DFT results

isolated neutral Tc–W atom pair, lowest electronic state found, relative to the separated-atom limit by scalar-relativistic LDA (remark: not checked against measurements; lacks spin-orbit coupling, which matters here) -> interaction energy (1.8 Å apart) -6.259 eV, interaction energy (2 Å apart) -7.023 eV